Within r²SCAN+rVV10, orthorhombic BiIn₂Sn (#59) is found to have a density of states at the Fermi level with spin-orbit coupling of 0.44 per eV per atom.
orthorhombic BiK₂MoO₈P (#73) was studied in HSE06, where its calculated minimum direct band gap equals 4.87 eV, its calculated band gap in the presence of spin-orbit coupling equals 4.43 eV and its calculated Eg^dir (with SOC) equals 4.55 eV.